Calculated properties

Calculations on the reaction TaCp2(NH)* + H* → TaCp(NH)* + CpH* on N-terminated ε-TaN(10-11) with optB88-vdW//rev-vdW-DF2 (remark: this method puts whole depositions too far uphill) yield a reaction energy E_rxn, non-interacting separate adsorbates of -0.02 eV. With rev-vdW-DF2, we obtain for cleavage of hydrogen from surface-bound Ni(C2H5)Cl, with Ni(C2H4)Cl and H both staying adsorbed, on Ni2Al3(10-11) terminated by aluminum (remark: this method puts whole depositions too far uphill; a bond is so stretched that an adsorbate may be little more than its pieces) a reaction energy E_rxn, non-interacting separate adsorbates of -0.12 eV. With r2SCAN+rVV10//rev-vdW-DF2, we obtain for the reaction Ti(CH3)Cl3* + H* → Ti(CH3)Cl2* + HCl* on Al-terminated Al3Ti(110) (remark: this method puts whole depositions too far uphill; may include the slab's own magnetism) a reaction energy E_rxn, non-interacting separate adsorbates of 1.71 eV. With rev-vdW-DF2, we obtain for the reaction HCHO* → CH2* + O* on Rh(111) precovered with 1.9 (EtCp) per nm² (1.57 nm² cell) (remark: not checked against measurements) a reaction energy E_rxn, non-interacting separate adsorbates of -0.20 eV. Calculations on HCN* → CN* + H* on Ir(100) with RPBE//rev-vdW-DF2 (remark: not checked against measurements) yield a reaction energy E_rxn, non-interacting separate adsorbates of 0.03 eV. With optB88-vdW//rev-vdW-DF2, we obtain for the reaction Ni(Me-amd)2* → Ni(CH3NC(CH3)NCH2)(Me-amd)* + H* on Ni(111) (Me-amd: N,N'-dimethylacetamidinate) (remark: this method puts whole depositions too far uphill) a reaction energy E_rxn, non-interacting separate adsorbates of -0.14 eV. With rev-vdW-DF2//r2SCAN+rVV10, we obtain for the reaction CH3* + H* → CH4(g) (recombinative desorption) at two bonded surface atoms (Ga-CH3 and As-H) on otherwise bare GaAs(110) with its in-plane lattice constants changed by +3.0% (1.44 nm² surface cell) (remark: not checked against measurements) a reaction energy to the separated products of -0.23 eV, a ΔE(ads. products), pre-desorption reaction energy of -0.38 eV and an energy required to desorb the gaseous product of 0.15 eV. Calculations on the reaction CHOH* → HCO* + H* on Al-terminated NiAl(100) with optB88-vdW//rev-vdW-DF2 (remark: not checked against measurements) yield a reaction energy E_rxn, non-interacting separate adsorbates of -1.61 eV.